First-principles data

monoclinic GeMgNb2O8 (Cm), substitutional Mo impurity at the Nb site (site 2 of 2), on 1 of 8 sublattice sites by r2SCANh → computed HOMO-LUMO gap 2.260 eV, net μ_spin per cell 1 μ_B, largest local spin magnetic moment μ_spin 0.494 μ_B
orthorhombic Cu6HfZr (Pmm2), substitutional Fe impurity at the Cu site (site 3 of 4), on 1 of 24 sublattice sites by optB88-vdW (remark: doubtful: it includes the strain energy of another functional's geometry) → substitutional energy 0.5 eV
monoclinic C3Cr2Hf2 (C2/m) by PET-OMat-S (machine-learned potential) → volume per atom 12 Å3/atom
tetragonal FeNi5Pd2 (I4/mmm) by HISS (remark: doubtful: the cells may be in different spin or electronic states, so their differences needn't come from the stated change) → N(E) within ~0.4 eV of EF 0.272 states/eV per atom, degree of spin polarisation around EF -14.63 %, largest local spin magnetic moment μ_spin 3.320 μ_B